{"formula": "tetragonal ordered Ge0.25Si0.75", "sg": "I-42d", "case": "+1.5% axial strain in the [100] direction", "xc": "GFN1-xTB (tight binding)", "volume [Å³/atom]": 23}
{"formula": "tetragonal Ba3GaO4F", "sg": "I4/mcm", "xc": "vdW-DF3-opt2", "volume [Å³/atom]": 17}
{"formula": "tetragonal Hf5Cd", "sg": "P4/mmm", "case": "-1% axial strain in the [100] direction", "xc": "TM", "volume [Å³/atom]": 21}
{"formula": "zinc-blende Sn0.5Ge0.5", "case": "under 1.5 GPa pressure", "xc": "GFN1-xTB (tight binding)", "volume [Å³/atom]": 28}